Calculated properties

- ZnCr2O2Cl4 in Cm: r2SCAN meta-GGA density 3.10 g/cm³, energy above competing phases 19 meV/atom, cohesive energy 3.94 eV/atom
- silver hexathiohypodiphosphate in P-1: r2SCAN+D4 density 4.56 g/cm³
- Cs3Sb7 in P63mc: r2SCAN meta-GGA formation energy -0.39 eV per atom
- Pb2S3O6(SO4) in C2: DFT (PBE) volume 16.8 Å³ per atom
- YbLuGa4 in Pmmn: r2SCAN meta-GGA magnetic moment 0.00 μB per atom
- Co2(PO4)F in P-1: r2SCAN+U spin polarisation of a current along its best direction 0.0 %, largest altermagnetic splitting 0.00 eV, mean altermagnetic splitting 0.000 eV
- Cu2Zn3F12 in R-3: r2SCAN meta-GGA magnetic moment 0.00 μB per atom
- NaHgF6 in I-4: r2SCAN meta-GGA magnetic moment 0.00 μB per atom
- EuCuAs in P63/mmc: r2SCAN+rVV10 bulk modulus 74 GPa
- ZrIn3 in I4/mmm: r2SCAN meta-GGA formation energy -0.33 eV per atom
- RbTl2AlF6 in Fm-3m: HSE06 hybrid DFT calculated least direct gap 5.92 eV
- bismuth oxysulphide in Pnnm: optB86b-vdW density 9.01 g/cm³